First-principles data

According to HSE06@PBE, Al3P2As [P3m1] (+2.25% biaxial strain in the (10-10) plane) has a computed bandgap energy of 1.78 eV.

According to PBEsol, distrontium cuprate [Immm] (+1% biaxial strain in the (001) plane) has a maximum distance from Sr to its first-shell neighbors of 2.653 Å and a lattice strain Δd/d_0 of the (001) planes of -0.599 %.

At the PBE level, TiPb2C3 [P3m1] shows a DOS within ~0.2 eV of E_F of 0.559 states/eV per atom.

At the GLLB-SC level, GeSiO4 [Cmmm] (at 6 GPa) shows a m_h* (harmonic average over directions) of 1.449 m0.

At the PET-OMat-S (machine-learned potential) level, In2Sc5N7 [I-4m2] shows a bulk modulus B of 131 GPa.

According to PBEsol, Mn3CuAs2 [P4mm] has a volume per atom of 13.3 Å3/atom.

At the rev-vdW-DF2 level, Sc3AlB2N6 [Cm] shows a m_e* of 1.84 m0.

According to PBEsol, cadmium germanium nitride [P3m1] (+2% biaxial strain in the (10-10) plane) has a volume per atom of 13.7 Å3/atom.

According to GFN1-xTB (tight binding), Ga3AlAs4 [P3m1] (at 2 GPa) has a volume per atom of 22.7 Å3/atom.

According to PBE, PtNi4Ti5 [P4/mmm] (on the lattice of PtNi4Al5) has a DOS within ~0.2 eV of E_F of 1.278 states/eV per atom.

At the PBEsol level, Lu2GaAlS5O [Cm] (on the lattice of In2GaAlS5O) shows a m_h* (harmonic average over directions) of 0.885 m0.

At the PBE level, Ag3Cu3In2 [Pmm2] shows a formation enthalpy of 0.04 eV/atom.